First-principles data

We ran r2SCAN with the gap of HSE06, with independent particles on Sr4Ti3O10 in I4/mmm and found that its largest principal refractive index in the long-wavelength limit is 2.16 and its WDD single-effective-oscillator energy E_o is 7.6 eV.
When monoclinic KIn5S8 in C2/m, no. 12 is calculated with r2SCAN+rVV10 with the gap of HSE06, with independent particles, the largest principal refractive index in the long-wavelength limit is 2.54 and the WDD single-effective-oscillator energy E_o is 5.5 eV.
We ran r2SCAN with the gap of HSE06, with independent particles on ilmenite NaBiO3 in R-3 and found that its largest principal refractive index in the long-wavelength limit is 2.01 and its WDD single-effective-oscillator energy E_o is 7.0 eV.
We ran r2SCAN with the gap of HSE06, with independent particles on tetragonal Sr3Ga2O6 in I4/mmm, no. 139 and found that its largest principal refractive index in the long-wavelength limit is 1.90 and its WDD single-effective-oscillator energy E_o is 8.8 eV.
When tetragonal ZnBeTe2 in P-4m2, no. 115 is calculated with r2SCAN with the gap of HSE06, with independent particles, the largest principal refractive index in the long-wavelength limit is 2.69 and the WDD single-effective-oscillator energy E_o is 5.5 eV.
When half-Heusler TaRuSb is calculated with r2SCAN with the gap of HSE06, with independent particles, the largest principal refractive index in the long-wavelength limit is 4.03 and the WDD single-effective-oscillator energy E_o is 4.0 eV.
When Ag2ZnGeTe4 in I-4 is calculated with r2SCAN with the gap of HSE06, with independent particles, the largest principal refractive index in the long-wavelength limit is 3.26 and the WDD single-effective-oscillator energy E_o is 2.5 eV.
When orthorhombic lutetium tungstate is calculated with r2SCAN with the gap of HSE06, with independent particles, the largest principal refractive index in the long-wavelength limit is 1.73 and the WDD single-effective-oscillator energy E_o is 9.8 eV.
When BaAl2Ti2O8 in P-3 is calculated with r2SCAN with the gap of HSE06, with independent particles, the largest principal refractive index in the long-wavelength limit is 1.73 and the WDD single-effective-oscillator energy E_o is 10.1 eV.
We ran r2SCAN with the gap of HSE06, with independent particles on triclinic K6Pb2O5 in P-1, no. 2 and found that its largest principal refractive index in the long-wavelength limit is 1.91 and its WDD single-effective-oscillator energy E_o is 5.9 eV.
We ran r2SCAN+rVV10 with the gap of HSE06, with independent particles on rhombohedral NaTaN2 in R-3m, no. 166 and found that its largest principal refractive index in the long-wavelength limit is 2.90 and its WDD single-effective-oscillator energy E_o is 5.0 eV.
When monoclinic PbTi2O5 in C2, no. 5 is calculated with r2SCAN with the gap of HSE06, with independent particles, the largest principal refractive index in the long-wavelength limit is 2.38 and the WDD single-effective-oscillator energy E_o is 7.0 eV.
When monoclinic BaGa2As2 in P2_1/c, no. 14 is calculated with r2SCAN+rVV10 with the gap of HSE06, with independent particles, the largest principal refractive index in the long-wavelength limit is 3.49 and the WDD single-effective-oscillator energy E_o is 3.5 eV.
When CaPbTi2O6 in Amm2 is calculated with r2SCAN with the gap of HSE06, with independent particles, the largest principal refractive index in the long-wavelength limit is 2.19 and the WDD single-effective-oscillator energy E_o is 8.3 eV.
When monoclinic Ag4GeTe4 in P2_1/c, no. 14 is calculated with r2SCAN with the gap of HSE06, with independent particles, the largest principal refractive index in the long-wavelength limit is 3.35 and the WDD single-effective-oscillator energy E_o is 2.5 eV.
We ran r2SCAN with the gap of HSE06, with independent particles on cubic lutetium oxide and found that its largest principal refractive index in the long-wavelength limit is 1.93 and its WDD single-effective-oscillator energy E_o is 10.8 eV.
We ran r2SCAN+rVV10 with the gap of HSE06, with independent particles on Ag2CdGeTe4 in I-4 and found that its largest principal refractive index in the long-wavelength limit is 3.25 and its WDD single-effective-oscillator energy E_o is 2.4 eV.
When B3 beryllium telluride is calculated with r2SCAN with the gap of HSE06, with independent particles, the largest principal refractive index in the long-wavelength limit is 2.59 and the WDD single-effective-oscillator energy E_o is 6.3 eV.
We ran r2SCAN with the gap of G0W0@r2SCAN, with independent particles on monoclinic LiLa2TaO6 in P2_1/c, no. 14 (gap: G0W0) and found that its largest principal refractive index in the long-wavelength limit is 2.00 and its WDD single-effective-oscillator energy E_o is 10.8 eV.
We ran r2SCAN with the gap of HSE06, with independent particles on rhombohedral lanthanum aluminate and found that its largest principal refractive index in the long-wavelength limit is 2.02 and its WDD single-effective-oscillator energy E_o is 10.7 eV.
We ran r2SCAN with the gap of HSE06, with independent particles on orthorhombic Ba3GeO4 in Pnma, no. 62 and found that its largest principal refractive index in the long-wavelength limit is 2.03 and its WDD single-effective-oscillator energy E_o is 6.9 eV.
We ran r2SCAN with the gap of HSE06, with independent particles on monoclinic MgCd2Te3 in Cc, no. 9 and found that its largest principal refractive index in the long-wavelength limit is 2.52 and its WDD single-effective-oscillator energy E_o is 4.8 eV.
When BaIn2Te4 in Cccm is calculated with r2SCAN+rVV10 with the gap of HSE06, with independent particles, the largest principal refractive index in the long-wavelength limit is 2.92 and the WDD single-effective-oscillator energy E_o is 4.2 eV.
When tetragonal Rb2HgSnTe4 in I-42m, no. 121 is calculated with r2SCAN with the gap of HSE06, with independent particles, the largest principal refractive index in the long-wavelength limit is 2.91 and the WDD single-effective-oscillator energy E_o is 3.8 eV.